DFT results

[r²SCAN ΔSCF on r²SCAN+rVV10 geometries] clean Ge(100)-p(2×2) with buckled dimers, surface Ge atom (bonded to 3 Ge, and to C of the adsorbate; 0.4 Å below the adsorbate-free surface's top heavy atom) beside reacted InMe3 (split into C2H6In (on Ge) and CH3 (on Ge)), at a coverage of 0.78/nm² (remark: its lab check passed, but had no case like this; a 3p hole stands in for the 3d one; other products may be lower): Ge 3d5/2 binding energy (referenced to the vacuum level of the adsorbate-free surface, calibrated to one measured line) = 33.75 eV, Ge 3d5/2 CLS relative to the substrate component = -0.05 eV, initial-state Ge 3d5/2 chemical shift referenced to the substrate signal = -0.18 eV, final-state component of the Ge 3d5/2 CLS (referenced to the substrate line) = 0.13 eV